Computed values

Calculations on an O atom (bonded to 1 In, 1 Ga and 1 Zn; 3.02 Å from the defect) at interstitial H (charge +1; as a hydroxyl; nearest metals Zn at 2.4 Å, In at 2.5 Å, Zn at 2.7 Å, In at 2.7 Å and Ga at 3.0 Å) in a-In–Ga–Zn–O with cation ratio In:Ga:Zn = 2:1:3 with r2SCAN (remark: such values missed their lab check; a learned potential made the glass; includes a lasting rearrangement of the glass) yield a quadrupole coupling C_Q of ¹⁷O of 5.06 MHz and a field-gradient asymmetry η of 0.32.

Calculations on an O atom (bonded to 3 In and 1 Ga; 3.81 Å from the defect) at an O vacancy holding two H (charge 0; as two H on metals; the missing O was bonded to 2 In and 1 Ga; nearest metals Ga at 2.0 Å, In at 2.0 Å, In at 2.2 Å, Ga at 3.2 Å and Ga at 3.4 Å) in amorphous In-Ga-Zn oxide (In:Ga:Zn = 3:2:1) with HSE06 on r2SCAN geometries (remark: such values missed their lab check; a learned potential made the glass) yield a quadrupole coupling C_Q of ¹⁷O of -2.06 MHz.

Calculations on an O atom (bonded to 1 Ga and 2 Zn; 2.82 Å from the defect) at an O vacancy holding one H (charge -1; as H on metal; the missing O was bonded to 2 Ga and 2 Zn; nearest metals Ga at 1.7 Å, Zn at 2.1 Å, Ga at 2.3 Å, Zn at 2.4 Å and Zn at 2.8 Å) in amorphous Ga-Zn oxide (Ga:Zn = 1:1) with HSE06 on r2SCAN geometries (remark: such values missed their lab check; a learned potential made the glass; it may ionize in a larger cell; metals trap two of the electrons) yield a quadrupole coupling C_Q of ¹⁷O of 5.66 MHz.

Calculations on an O atom (bonded to 1 In and 2 Ga at 1.85 to 2.14 Å) in a-InGaO (In:Ga = 1:1) (non-defective cell, melt-quench realization 5) with r2SCAN (remark: such values missed their lab check; a learned potential made the glass) yield a quadrupole coupling C_Q of ¹⁷O of -5.60 MHz and a field-gradient asymmetry η of 0.85.

Calculations on an O atom (bonded to 2 Ga and 1 Zn; 3.19 Å from the defect) at an O vacancy (charge +2; the missing O was bonded to 2 Ga and 2 Zn; nearest metals Ga at 2.1 Å, Ga at 2.3 Å, Zn at 2.4 Å, Zn at 2.7 Å and Ga at 3.6 Å) in a-GaZnO (Ga:Zn = 2:1) with LAK on r2SCAN geometries (remark: such values missed their lab check; a learned potential made the glass) yield a quadrupole coupling C_Q of ¹⁷O of 3.50 MHz.

Calculations on an O atom (bonded to 2 In and 1 Ga; 3.01 Å from the defect) at interstitial H (charge -1; as a hydroxyl; nearest metals Ga at 2.5 Å, In at 2.7 Å, Ga at 2.9 Å, In at 2.9 Å and Ga at 3.1 Å) in amorphous In-Ga-Zn oxide (In:Ga:Zn = 2:3:1) with HSE06 on r2SCAN geometries (remark: such values missed their lab check; a learned potential made the glass; metals trap two of the electrons, and in HSE06 such forms are almost never as stable as charge +1; the sign means little, as η is near 1) yield a quadrupole coupling C_Q of ¹⁷O of -4.40 MHz.

With LAK on r2SCAN geometries, we obtain for an O atom (bonded to 2 In and 1 Ga; 2.46 Å from the defect) at interstitial H (charge -1; as H on metal; nearest metals Ga at 1.8 Å, In at 1.9 Å, Ga at 2.2 Å, Ga at 3.2 Å and Ga at 3.3 Å) in a-In–Ga–Zn–O with cation ratio In:Ga:Zn = 1:4:1 (remark: such values missed their lab check; a learned potential made the glass; usually not the lowest form at this charge; includes a lasting rearrangement of the glass) a quadrupole coupling C_Q of ¹⁷O of 5.25 MHz.

With HSE06 on r2SCAN geometries, we obtain for an O atom (bonded to 3 In; 2.89 Å from the defect) at an O vacancy (charge 0; the missing O was bonded to 3 In; nearest metals In at 1.3 Å, In at 1.7 Å, In at 3.4 Å, Zn at 3.5 Å and In at 3.5 Å) in a-InZnO (In:Zn = 2:1) (remark: such values missed their lab check; a learned potential made the glass; the structure isn't a minimum in HSE06; it may ionize in a larger cell; includes a lasting rearrangement of the glass) a quadrupole coupling C_Q of ¹⁷O of 4.22 MHz.

With HSE06 on r2SCAN geometries, we obtain for an O atom (bonded to 2 In and 2 Zn; 3.08 Å from the defect) at an O vacancy holding one H (charge +1; as H on metal; the missing O was bonded to 2 In and 2 Zn; nearest metals Zn at 2.0 Å, In at 2.2 Å, Zn at 2.3 Å, In at 2.4 Å and In at 2.8 Å) in a-InZnO (In:Zn = 1:5) (remark: such values missed their lab check; a learned potential made the glass) a quadrupole coupling C_Q of ¹⁷O of 3.18 MHz.

With LAK on r2SCAN geometries, we obtain for an O atom (bonded to 1 Ga and 3 Zn; 3.72 Å from the defect) at interstitial H (charge -1; as a hydroxyl; nearest metals Zn at 2.5 Å, Zn at 2.5 Å, Zn at 3.3 Å, Zn at 3.4 Å and Zn at 3.6 Å) in a-GaZnO (Ga:Zn = 1:5) (remark: such values missed their lab check; a learned potential made the glass; it may ionize in a larger cell; metals trap two of the electrons, and in HSE06 such forms are almost never as stable as charge +1) a quadrupole coupling C_Q of ¹⁷O of 2.12 MHz.

With r2SCAN, we obtain for an O atom (bonded to 1 In, 1 Ga and 1 Zn; 2.87 Å from the defect) at an O vacancy with one H 3.5 Å away (charge -1; as H on metal; the missing O was bonded to 3 In and 1 Ga; the metals nearest to the vacant site are In at 1.6 Å, In at 1.8 Å, In at 2.2 Å, Zn at 3.5 Å and Ga at 3.6 Å) in amorphous-phase InGaZnO$_4$ (remark: such values missed their lab check; a learned potential made the glass; metals trap two of the electrons, and in HSE06 such forms are almost never as stable as charge +1) a quadrupole coupling C_Q of ¹⁷O of 3.89 MHz and a field-gradient asymmetry η of 0.20.

Calculations on an O atom (bonded to 3 In and 1 Ga; 2.68 Å from the defect) at an O vacancy holding two H (charge 0; as two H on metals; the missing O was bonded to 4 In; nearest metals In at 2.1 Å, In at 2.2 Å, In at 2.4 Å, In at 2.6 Å and In at 3.8 Å) in a-In–Ga–Zn–O with cation ratio In:Ga:Zn = 3:1:1 with LAK on r2SCAN geometries (remark: such values missed their lab check; a learned potential made the glass; the structure isn't a minimum in HSE06) yield a quadrupole coupling C_Q of ¹⁷O of -3.08 MHz.

With r2SCAN, we obtain for an O atom (bonded to 2 Ga; 3.11 Å from the defect) at an O vacancy (charge +2; the missing O was bonded to 2 Ga; nearest metals Ga at 2.7 Å, Ga at 2.7 Å, Ga at 2.9 Å, Ga at 2.9 Å and Ga at 3.4 Å) in a-InGaO (In:Ga = 1:5) (remark: such values missed their lab check; a learned potential made the glass; includes a lasting rearrangement of the glass) a quadrupole coupling C_Q of ¹⁷O of -6.31 MHz and a field-gradient asymmetry η of 0.55.

Calculations on an O atom (bonded to 4 In at 2.08 to 2.22 Å) in a-InGaO (In:Ga = 2:1) (non-defective cell, melt-quench realization 6) with HSE06 on r2SCAN geometries (remark: such values missed their lab check; a learned potential made the glass; the sign means little, as η is near 1) yield a quadrupole coupling C_Q of ¹⁷O of -1.89 MHz.

Calculations on an O atom (bonded to 3 In and 1 Ga; 3.14 Å from the defect) at an O vacancy holding two H (charge +2; as one H on metal and a hydroxyl; the missing O was bonded to 2 Ga; nearest metals Ga at 1.8 Å, Ga at 2.0 Å, Ga at 2.7 Å, In at 3.3 Å and In at 3.5 Å) in a-InGaO (In:Ga = 1:2) with HSE06 on r2SCAN geometries (remark: such values missed their lab check; a learned potential made the glass) yield a quadrupole coupling C_Q of ¹⁷O of 1.55 MHz.

Calculations on an O atom (bonded to 3 Ga at 1.82 to 1.91 Å) in a-GaZnO (Ga:Zn = 5:1) (non-defective cell, melt-quench realization 5) with r2SCAN (remark: such values missed their lab check; a learned potential made the glass) yield a quadrupole coupling C_Q of ¹⁷O of 6.11 MHz and a field-gradient asymmetry η of 0.23.